First-principles data

At the DFT (r2SCAN) level, RuNi3SiGe3 in Pm shows a ⟨dNN⟩ (Ru site, 10-fold coordination) of 2.609 Å.
At the DFT (PBE) level, Ni3RuSi4 in Pm shows a ⟨dNN⟩ (Ru site, 10-fold coordination) of 2.578 Å.
At the DFT (PBEsol) level, Ni3RuGe2Si2 in Pm shows a ⟨dNN⟩ (Ru site, 10-fold coordination) of 2.592 Å.
At the DFT (PBEsol) level, RuPtGeSi in Pm shows a ⟨dNN⟩ (Ru site, 10-fold coordination) of 2.669 Å.
According to DFT (r2SCAN), RuPt2CoSi4 in Pm has a ⟨dNN⟩ (Ru site, 10-fold coordination) of 2.605 Å.
According to DFT (PBEsol), NiRu3GeSi3 in Pm has a ⟨dNN⟩ (Ru site, 10-fold coordination) of 2.628 Å.
At the DFT (PBEsol) level, PtRu3GeSi3 in Pm shows a ⟨dNN⟩ (Ru site, 10-fold coordination) of 2.656 Å.